Simulation summary

[PET-MAD-S 1.6 (machine-learned potential)] La2Au2Cu3Pt (Cm): E_form = -0.54 eV/atom
[PET-MAD-S 1.6+D3(BJ) (machine-learned potential)] rhombohedral Ba4BrCd4Cl3P4 (R3m, rhombohedral): E_form = -1.39 eV/atom